Calculated properties

| Crystal | Case | Functional | Smallest Re-Re separation within the cluster [Å] | d_min to surface Co [Å] | Σq_Bader over the cluster atoms [e] | Hirshfeld-partitioned net spin moment on the supported cluster [μ_B] | Cluster–support adhesion energy, E_adh (gas-phase cluster fixed in the adsorbed geometry as reference, positive for binding) [eV] |
|---|---|---|---|---|---|---|---|
| Re4 cluster on Co(0001) | most stable horizontal arrangement | RPBE | 2.39 | 2.41 | 0.02 | 0.6 | 9.96 |